We ran LDA on AlN (wurtzite), B content 8.33% and Lu content 8.33% of cation sites (stress-free, one quasi-random Al40B4Lu4N48 cell, uniform polarization reversal through the layered hexagonal structure) (remark: not checked against measurements) and found that its ΔEsw (switching barrier) is 231.1 meV per formula unit, its total energy change on polarization reversal with the dopant configuration frozen is -10.2 meV per formula unit and its Psp (half the switching charge along c) is 133.6 μC/cm².